Calculations on Au<sub>2</sub>CuSn<sub>3</sub> (Cmc2<sub>1</sub>) with PBEsol yield a density of states within about 0.4 eV of the Fermi energy of 0.358 states/eV per atom. Calculations on the (010) surface of TaMo3N4 (C2/m) (5.7 Å film) with PBEsol yield a density of states within about 0.2 eV of the Fermi energy of 0.525 states/eV per atom. With PBEsol, we obtain for a Sb dopant on a Si site (SbSi) (site 2 of 4) in TiSi<sub>4</sub>C<sub>5</sub> (R3m) (on 1 of 16 sublattice sites) a calculated largest gap near E<sub>F</sub> of 1.460 eV and a calculated highest occupied to lowest unoccupied eigenvalue gap of 0.000 eV. Calculations on Al<sub>4</sub>SiO<sub>8</sub> (C2/m) with rigid-ion Morse (force field) (remark: without LO-TO splitting) yield a highest-frequency Γ mode without LO–TO splitting of 971 cm-1. With PBE, we obtain for a W dopant on a Ta site (WTa) in ferroelectric lithium metatantalate (R3c) (on 1 of 8 sublattice sites) (remark: doubtful: it includes the strain energy of another functional's geometry) a substitution energy E<sub>sub</sub> of 3.47 eV. With LDA, we obtain for a Sb dopant on a Nb site (SbNb) in NbWS<sub>2</sub>Se<sub>2</sub> (P3m1) (on 1 of 4 sublattice sites) (remark: doubtful: it includes the strain energy of another functional's geometry) a substitution energy E<sub>sub</sub> of 4.60 eV. Calculations on a 2D form of beta-gallium(II) selenide (P6<sub>3</sub>/mmc) (layer number N = 1) with r2SCAN+D3(BJ) yield a cleaving energy of 0.25 J/m2. Calculations on a 2D form of TaS<sub>2</sub> (tantalum(IV) sulfide) with PBEsol yield a work function φ of 5.97 eV. Calculations on Ba substituting for Cs in CsCd4As3 (P4/mmm) (1 in 4) with TPSS (remark: doubtful: it includes the strain energy of another functional's geometry) yield a substitution energy E<sub>sub</sub> of -0.59 eV. Calculations on rutile vanadium(IV) oxide with rev-vdW-DF2 (remark: doubtful: it includes the strain energy of another functional's geometry) yield a heat of formation of -2.55 eV/atom. Experiment gives it a formation enthalpy of -713 kJ/mol (tetragonal). With LDA, we obtain for the (110) face of tetrataenite (NiFe) (8.7 Å slab) a work function φ of 4.97 eV. With SevenNet-l3i5 (machine-learned potential), we obtain for the (010) face of SnGeSb<sub>2</sub>Te<sub>5</sub> (Cm) (6.1 Å slab) a surface energy per unit area of 0.06 J/m2. Calculations on Mo<sub>3</sub>Se<sub>5</sub>S (Cm) with GFN1-xTB (tight binding) (remark: doubtful: it relaxed to a cell whose proportions differ from the given one's by over 8%) yield a bulk modulus B<sub>0</sub> of 46 GPa. With PBE, we obtain for the neutral N self-interstitial (N<sub>i</sub>) in GeSi<sub>5</sub>N<sub>8</sub> (R-3m) (vs. pure elements, 28 atoms/cell) (remark: doubtful: it includes the strain energy of another functional's geometry) a ΔE<sub>f</sub> of 5.78 eV. With GFN1-xTB (tight binding), we obtain for SiGe<sub>7</sub> (P-43m) a bulk modulus B<sub>0</sub> of 69 GPa. Calculations on the (11-20) face of Si<sub>2</sub>CGe (R3m) (6.6 Å slab) with LDA yield a work function φ of 4.72 eV.